{"compound": "SrPbCl4", "space_group": "R-3m, No. 166", "system": "(1,1) superlattice", "method": "v2-sregTM", "remark": "doubtful", "hole eff. mass (directional harmonic avg.) [m0]": 1.101}
{"compound": "Sr2LaTaO6", "space_group": "R-3, No. 148", "method": "GAM", "lowest optical phonon frequency at Γ (imaginary shown as negative) [cm-1]": 36.98, "average electronic part of the relative permittivity": 4.377, "static refractive index n(0) averaged over directions": 2.092, "birefringence (ne − no)": -0.022}
{"compound": "CsRb2Ir3S6", "space_group": "Cm, No. 8", "method": "HSE06 hybrid DFT", "remark": "without LO-TO splitting", "highest-frequency Γ mode without LO–TO splitting [cm-1]": 374}
{"compound": "Na3Ca3AsSb2", "space_group": "P-62m, No. 189", "method": "GGA-PBEsol", "cell volume per atom [Å³/atom]": 26.8}
{"compound": "ZnSn3O4", "space_group": "Pmm2, No. 25", "method": "vdW-DF-C09", "cell volume per atom [Å³/atom]": 17.3}
{"compound": "AcAgOSe", "space_group": "P4/nmm, No. 129", "system": "(110) plane strained biaxially by +0.5%", "method": "DFT-LDA", "theoretical minimum direct band gap [eV]": 0.964}
{"compound": "In2Al2PAs3", "space_group": "R3m", "system": "+1.12% shear strain between [1-100] and [11-20]", "method": "GFN1-xTB (tight binding)", "remark": "without LO-TO splitting", "highest-frequency Γ mode without LO–TO splitting [cm-1]": 364}
{"compound": "Ti3Mo2Pd", "space_group": "P4/mmm", "method": "PET-MAD-S 1.6 (machine-learned potential)", "lowest optical phonon frequency at Γ (imaginary shown as negative) [cm-1]": 91.70}